Crystal & Space group & Case & Method & Remark & Result \\
\hline
gaseous BH2(AsH3) & - & name: (arsine)dihydridoboron & binary-encounter-Bethe (BEB) theory on G0W0 levels//ωB97X-D3(BJ) & not checked against measurements & electron-impact total ionization cross section (TICS) at 8 eV 0.306 Å²; electron-impact total ionization cross section (TICS) at 10 eV 0.770 Å²; electron-impact total ionization cross section (TICS) at 12 eV 1.15 Å²; electron-impact total ionization cross section (TICS) at 15 eV 2.29 Å²; electron-impact total ionization cross section (TICS) at 20 eV 4.48 Å²; electron-impact total ionization cross section (TICS) at 30 eV 7.18 Å² \\
Br loss from SiBrCl3* to give SiCl3* and Br* on the Si-terminated (210) facet of HfSi (axis convention b < c < a) & - & - & RPBE//rev-vdW-DF2 & not checked against measurements & ΔE_r (each adsorbed species calculated separately) -1.84 eV \\
O vacancy with added H and OH near the interface of HfO2/SiO2 on Si(001) & - & 0.1 Å deep in a-SiO2 from interface 1 (top (001) surface of Si) & HISS & one site in one model; a lower structure may be missing; not checked against measurements & binding energy (positive if bound) relative to a free H atom and a free OH radical (charge 0 before and after) 6.13 eV; binding energy (positive if bound) relative to a free H atom and a free OH radical (Fermi level at the VBM of Si) 6.13 eV; binding energy (positive if bound) relative to a free H atom and a free OH radical (Fermi level at mid-gap of Si) 6.13 eV; binding energy (positive if bound) relative to a free H atom and a free OH radical (Fermi level at the CBM of Si) 6.13 eV \\
the gas-phase insertion InF3 + SiF2 → In(SiF3)F2 & - & - & r2SCAN-D4//ωB97X-D3(BJ) & - & enthalpy of reaction at 298 K -297.8 kJ mol⁻¹ \\
reconstructed F-terminated amorphous Al2O3 & - & one impact of a neutral 35 eV Ar atom, normal incidence, aimed 0.1 Å from the highest atom (F), path passing 0.07 Å from F 1.3 Å above the top and 0.98 Å from Al at the top, slab at 0 K, depth below the host's highest atom (negative above) & r2SCAN molecular dynamics & one trajectory, not a mean; a learned potential made the glass & instantaneous depth of the bombarding particle 1 fs into the trajectory -4.54 angstrom; instantaneous depth of the bombarding particle 6 fs into the trajectory -3.89 angstrom; instantaneous depth of the bombarding particle 11 fs into the trajectory -3.25 angstrom; instantaneous depth of the bombarding particle 17.2 fs into the trajectory -2.55 angstrom; instantaneous depth of the bombarding particle 18.3 fs into the trajectory -2.45 angstrom; instantaneous depth of the bombarding particle 30.9 fs into the trajectory -1.90 angstrom \\
CC(O)CHC(O)O adsorbed on Rh(100) & - & - & r2SCAN+rVV10//rev-vdW-DF2 & the same calculation in rev-vdW-DF2 missed its lab check & formation energy relative to CH4(g), H2O(g) and H2(g) 5.56 eV \\
a-Hf2Si2O5N2 & - & reaction Hf-O + H2 → Hf-H + H-O of one molecule with one Hf-O bond, at one 1.96 Å bond picked for a low transition state, with the attacked Hf bonded to 4 O and 2 N, and the leaving O to 1 Si and 1 Hf at an angle of 131° to the bond & r2SCAN+rVV10 & not checked against measurements; a learned potential made the glass; the search is unsure in glasses with a metal & energy of the pre-reaction complex relative to the gas-phase molecule and the bare glass 0.25 eV \\
surface reaction MoO2I2(ads) + BH2(ads) → MoO2I(ads) + BH2I(ads) on Mo(111) & - & - & harmonic transition-state theory on rev-vdW-DF2 & this method missed its lab check on barriers; a bond is so stretched that an adsorbate may be little more than its pieces; the path's real top is probably higher; only an estimate, as no saddle converged & common logarithm of the rate constant of the forward reaction in s⁻¹ per site, at 200 °C and unit coverages -25.1; common logarithm of the rate constant of the forward reaction in s⁻¹ per site, at 300 °C and unit coverages -18.1; common logarithm of the rate constant of the forward reaction in s⁻¹ per site, at 400 °C and unit coverages -13.1 \\
uncovered (111) face of aluminum & - & Cl atom (bonded to Al of the surface; one of 2 alike) of intact adsorbed Si2Cl6, adsorbate coverage of 0.91 per nm² & r2SCAN ΔSCF on r2SCAN+rVV10 geometries & not checked against measurements; partly dissociated, with a bond stretched by over 18%; at best metastable, as a reacted form is lower & Cl 2p3/2 binding energy shift relative to Cl bonded to Si in gas-phase Si2Cl6 (work function of the adsorbate-free surface added) -3.66 eV; Cl 2p3/2 BE shift, initial-state part (adsorbate-free surface WF added, reference: Cl bonded to Si in gas-phase Si2Cl6) -1.00 eV; electronic relaxation part of the work-function-corrected chlorine 2p3/2 XPS shift vs. Cl attached to Si in Si2Cl6 vapour (Φ of the adsorbate-free surface added) -2.66 eV \\
pre-reactive complex for gas-phase ligand exchange between NiCl2 and SiH(CH3)3 to form NiHCl and SiCl(CH3)3 & - & S = 1 & ωB97X-D3(BJ) & - & scissile Ni–Cl bond distance 2.12 angstrom; Ni-Cl MBO (bond broken on reaction) 0.99; scissile Si–H bond distance 1.55 angstrom; Si-H MBO (bond broken on reaction) 0.60; Ni–H separation for the bond created by the reaction 1.70 angstrom; Ni-H Mayer bond order (bond formed by the reaction) 0.35 \\
uncovered (0001) face of ruthenium & - & O atom (bonded to C and Si) of intact adsorbed Si(nPr)(OMe)3, adsorbate coverage of 0.63 per nm² & RPBE ΔSCF on r2SCAN+rVV10 geometries & its lab check passed, but had no case like this & O 1s core-level binding energy (CLBE, Fermi-level reference, aligned to one measured peak) 533.04 eV \\
amorphous In-Ga-Zn oxide (In:Ga:Zn = 3:2:1) & - & O atom (bonded to 4 In; 2.51 Å from the defect) at interstitial H (charge -1; as H on metal; nearest metals In at 1.9 Å, In at 2.2 Å, In at 2.7 Å, In at 2.8 Å and Ga at 2.9 Å) & LAK on r2SCAN geometries & such values missed their lab check; a learned potential made the glass; usually not the lowest form at this charge & oxygen-17 quadrupolar coupling C_Q 2.51 MHz \\
amorphous In-Ga-Zn oxide (In:Ga:Zn = 3:1:1) & - & O atom (bonded to 2 In, 1 Ga and 1 Zn; 2.54 Å from the defect) at an O vacancy with one H 2.2 Å away (charge -1; as H on metal; the missing O was bonded to 2 In and 1 Zn; the metals nearest to the vacant site are In at 1.6 Å, Zn at 1.7 Å, In at 2.4 Å, Ga at 3.3 Å and In at 3.5 Å) & DFT-r2SCAN & not checked against measurements; a learned potential made the glass; it may ionize in a larger cell; metals trap two of the electrons, and in HSE06 such forms are almost never as stable as charge +1; without the cell's charged background, about 0.2 eV higher per unit of positive charge; with the core hole its sign may differ & O 1s BE shift (initial state only) vs. mean O BE of the defect-free film 0.09 eV; initial-state ΔBE(O 1s) vs. the same atom without the defect -0.21 eV \\
YAG (YAG) & - & gold-for-aluminum substitution (AuAl), Wyckoff 24d, CN = 4 (O), d_avg = 1.77 Å & DFT-r2SCAN & - & shortest Au–O bond length, q = 0 1.92 angstrom; off-center distance of the Au dopant, charge state 0 0.75 angstrom; shortest Au–O bond length, q = -1 1.97 angstrom; off-center distance of the Au dopant, charge state -1 0.57 angstrom; shortest Au–O bond length, q = -2 1.99 angstrom; off-center distance of the Au dopant, charge state -2 0.60 angstrom \\
single O atom on free-standing 1L h-BN with a 5-7-7-5 Stone–Wales defect & - & final site on arrival from beneath the relaxed defect, whose faces are inequivalent and one called upper & r2SCAN+rVV10 & the atom heals the defect & z − z_mid (height above the sheet's mid-plane) -1.30 angstrom; atoms-in-molecules (Bader) charge of the oxygen atom -1.60 e; local magnetic moment of O (PAW sphere) 0.00 μ_B; distance d(O–B) from the guest O to the sheet's closest B 1.37 angstrom; displacement of the most displaced sheet atom 0.69 angstrom; total spin moment M_s 0.00 μ_B \\
second intermediate in the aqueous cleavage of the B-N bond of B(NH2)2-NHB(NH2)2 (a cluster model of boron nitride) by F⁻ & - & 3 further explicit waters, etchant at 1 mol/L, associative path; at this point: adduct & ωB97M-V/SMD//B3LYP-D4 & - & Wiberg bond order between the central B and the leaving N 0.63; IAO partial charge of the central B 0.83 e; IAO charge on the leaving N -0.72 e; Wiberg bond index of the newly formed B–F bond 0.66 \\
α-cristobalite SiO2(101) with 4.9 single silanols per nm² & - & band of the O-H stretch of hydrogen-bonded OH bonded to Si (mixed with the O-H stretch of hydrogen-bonded OH bonded to Hf and Si; one mode per cell) at the reacting site after the step O-HfI3* + H2O → O-HfI2(OH)* + HI (earlier: HfI4 binds at O-H and loses I as HI), 1.6 nm² cell & rev-vdW-DF2 & not checked against measurements; the product may have lower forms & IR intensity per cell with the field normal to the surface 40 km/mol \\
amorphous Si3N4 slab bearing 4.3 NH2 and 4.3 NH per square nanometer of surface & - & etch step (*N)2(*NH)Si(OH) + H2O(g) → (*N)2Si(OH)2···*NH2 (H2O adding across the Si-N back bond (to *NH)), initial Si coordination: O 1.64, N 1.71, N 1.79, N 1.86 Å, cell area 1.16 nm² & r2SCAN+rVV10 & one patch of a glass that a learned potential made; one site of one small amorphous model; other bonds change too; the surface is metastable, as it has a lower form & Si-O distance at the transition state (a bond that the reaction forms) 1.98 Å; N-H distance at the transition state (a bond that the reaction forms) 1.27 Å; scissile O–H bond length in the transition structure 1.24 angstrom; lower bound on the imaginary frequency of the transition state 1187 cm^-1 \\
ordered AlSb$_{0.125}$As$_{0.875}$ & #216 & Br dopant on an As site, an ordered alloy, on the 24g site with 4 Al neighbours at a mean 2.47 Å & DFT-r2SCAN & - & shortest Br–Al bond length, q = +2 2.73 angstrom; off-center distance of the Br dopant, charge state +2 0.03 angstrom; shortest Br–Al bond length, q = 0 2.50 angstrom; off-center distance of the Br dopant, charge state 0 0.86 angstrom \\
amorphous In-Zn oxide (In:Zn = 5:1) & - & O atom (neighbours Zn at 2.07 Å (which has 4 O), In at 2.20 Å (5 O), In at 2.21 Å (6 O), In at 2.27 Å (5 O)), defect-free, quenched sample 3, 1 eV broadening, energy scale calibrated to ZnO's measured peak & LAK with a full core hole on r2SCAN geometries & not checked against measurements; a learned potential made the glass & cross section at the 1st of 3 maxima in the O K-edge NEXAFS spectrum 1.18 Mb; σ_peak (O K-edge, 2nd of 3 peaks) 0.82 Mb; O K-edge XANES intensity at the top of peak 3 of 3 (as a cross section) 0.68 Mb \\
short-circuited Mo(110)/Hf0.5Zr0.5O2(001)/Mo(110) capacitor with a polar Pca2_1 film & - & 8 cation planes thick, ordered alloy, bcc Mo strained to the oxide's in-plane lattice, abrupt single-domain model, P relative to fluorite (cubic), top Mo electrode with its interface plane replaced by Pt & TASK on r2SCAN+rVV10 geometries & not checked against measurements; an electrode reconstructed; such voltages were far off in lab checks, mostly with the wrong sign & built-in voltage V_bi (top minus bottom electron barrier, D = 0) 1.06 V \\
SiH2I2* → SiHI2* + H* on Ni/Si-terminated NiSi(111) with 1.9 EtCp/nm² preadsorbed & - & periodic surface cell of 1.54 square nanometres & harmonic transition-state theory on optB88-vdW//rev-vdW-DF2 & the same calculation in rev-vdW-DF2 missed its lab check on clean surfaces' barriers; the saddle has no imaginary mode on a rigid slab & lg(k_fwd/s⁻¹) at 200 °C 12.2; lg(k_fwd/s⁻¹) at 300 °C 12.1; lg(k_fwd/s⁻¹) at 400 °C 12.1; log10 of the reverse rate coefficient in s⁻¹ per surface site at 300 °C, for unit coverages of the reacting species 0.8; log10 of the unblocked reaction probability per gas-surface encounter at 300 °C (no blocking by the layer) 0.0 \\
PSG with a 1:8 P:Si atomic ratio (modeled as Si32P4O74) & - & reaction P=O + HCl → P(Cl)-OH of one molecule with one P=O bond, at one 1.45 Å bond picked as typical, with the attacked P bonded to O at 1.45, O at 1.55, O at 1.55 and O at 1.59 Å, and the double bond's O to 1 P, in the product & r2SCAN+rVV10 & the glass is a bond-switching model & Bader charge on the attacked P atom 3.62 e; net Bader charge on the double-bond oxygen -1.42 e; net atomic charge of the molecule's Cl from Bader analysis -0.58 e; AIM charge on the hydrogen atom being transferred 0.67 e \\
In-Zn-O in the amorphous phase (In:Zn at. ratio 1:2) & - & O atom (bonded to 2 In and 2 Zn; 2.85 Å from the defect) (the lower in coupling of 2 such) at an O vacancy with two H 4.1 and 4.2 Å away (charge 0; as two H on metals; the missing O was bonded to 4 In; the metals nearest to the vacant site are In at 2.3 Å, In at 2.6 Å, In at 2.6 Å, In at 2.8 Å and Zn at 3.0 Å) & LAK on r2SCAN geometries & such values missed their lab check; a learned potential made the glass & oxygen-17 quadrupolar coupling C_Q 2.02 MHz \\
Nb(CH3)3Cl2* dissociation into Nb(CH3)3Cl* and Cl* on Si-terminated NbSi2(10-12) with 5.2 preadsorbed I atoms per nm² & - & periodic surface cell of 1.53 square nanometres & harmonic transition-state theory on rev-vdW-DF2 & this method missed its lab check on clean surfaces' barriers; the surface itself rearranges; the layer rearranges into a higher form than its reference, and a lower one may exist; may be too fast, as any rise to the separated fragments isn't counted & lg(k_fwd/s⁻¹) at 200 °C -12.3; lg(k_fwd/s⁻¹) at 300 °C -8.9; lg(k_fwd/s⁻¹) at 400 °C -6.5; log10 of the unblocked reaction probability per gas-surface encounter at 300 °C (no blocking by the layer) -20.3 \\
amorphous phase of In-Ga-Zn-O with 3:1:2 cation stoichiometry & - & Ga atom (bonded to 4 O; 3.94 Å from the defect) at interstitial H (charge -1; as a hydroxyl; nearest metals Ga at 2.4 Å, Ga at 2.5 Å, In at 2.6 Å, In at 2.7 Å and Zn at 3.2 Å) & LAK on r2SCAN geometries & such values missed their lab check; a learned potential made the glass; it may ionize in a larger cell; metals trap two of the electrons, and in HSE06 such forms are almost never as stable as charge +1 & ⁷¹Ga quadrupole coupling constant (C_Q) -15.8 MHz \\
In-Ga-O in the amorphous phase (In:Ga at. ratio 1:1) & - & O atom (bonded to 3 In and 1 Ga at 1.99 to 2.26 Å) (the lower in coupling of 2 such), undefected host, quenched structure no. 6 & LAK on r2SCAN geometries & such values missed their lab check; a learned potential made the glass & oxygen-17 quadrupolar coupling C_Q -1.78 MHz \\
SiI2(CH3)(N(CH3)2)(g) + HI(g) → SiI3N(CH3)2(g) + CH4(g) & - & - & ωB97M-V//ωB97X-D3(BJ) & - & Eckart tunnelling factor κ at 100 °C for the highest TS 1; Eckart tunnelling factor κ at 200 °C for the highest TS 1; Eckart tunnelling factor κ at 300 °C for the highest TS 1; Eckart tunnelling factor κ at 400 °C for the highest TS 1 \\
γ-InSe (R3m) with 3.12 % of the In atoms substituted by Si, i.e. 5.3×10²⁰ Si per cm³ & - & 3D bulk layered phase, charge-neutral ordered dopants, site bonded to 3 Se and 1 In, upper half of its layer along z, undoped r2SCAN+rVV10 cell, 3m dopant site, no spin-orbit & LAK on r2SCAN+rVV10 geometries & the same calculation in HSE06 missed its lab check; another form is close in energy, and other methods may prefer it & band-filling shift of the absorption edge for as many electrons in the rigid bands of the dopant-free host 0.749 eV; electron effective mass from the plasma frequency (undoped host, rigid bands, same n) 0.353 m_0; unscreened plasmon energy of the undoped host at matched electron density in the rigid-band approximation (RBA) 1.44 eV \\
amorphous In-Ga-Zn oxide (In:Ga:Zn = 2:1:3) & - & O atom (neighbours Zn at 1.89 Å (which has 3 O), Zn at 1.89 Å (4 O), In at 2.00 Å (5 O); 2.52 Å from the defect) at an O vacancy holding one H (charge -1; as H on metal; the missing O was bonded to 2 In and 2 Zn; nearest metals Zn at 1.7 Å, In at 1.8 Å, Zn at 2.0 Å, In at 2.4 Å and In at 3.5 Å) & HSE06 on r2SCAN geometries & such values missed their lab check; a learned potential made the glass; it may ionize in a larger cell; metals trap two of the electrons, and in HSE06 such forms are almost never as stable as charge +1 & oxygen-17 quadrupolar coupling C_Q 4.85 MHz; quadrupolar asymmetry parameter η_Q 0.23 \\
copper & Fm-3m & (100) cleavage with La replacing Cu atoms at the fracture plane, 3.92 La atoms/nm² (1 per 4 primitive surface cells), charge-neutral supercell, cleaved between atomic layers 1.79 Å apart, La on the relaxed cleavage surface & DFT-r2SCAN & - & QTAIM atomic charge q(La) 1.38 e; closest La-Cu contact 2.794 angstrom; signed perpendicular distance Δz of La above the outermost atom of the host 1.08 angstrom \\
amorphous phase of In-Ga-Zn-O with 1:2:1 cation stoichiometry & - & O atom (neighbours Ga at 1.82 Å (which has 4 O), Ga at 1.86 Å (4 O), In at 2.42 Å (5 O); 2.65 Å from the defect) at an O vacancy holding one H (charge -1; as H on metal; the missing O was bonded to 2 In, 1 Ga and 1 Zn; nearest metals Zn at 1.9 Å, In at 2.3 Å, In at 2.3 Å, Ga at 2.5 Å and In at 3.4 Å) & LAK on r2SCAN geometries & such values missed their lab check; a learned potential made the glass; it may ionize in a larger cell; metals trap two of the electrons, and in HSE06 such forms are almost never as stable as charge +1 & oxygen-17 quadrupolar coupling C_Q 5.08 MHz; quadrupolar asymmetry parameter η_Q 0.57 \\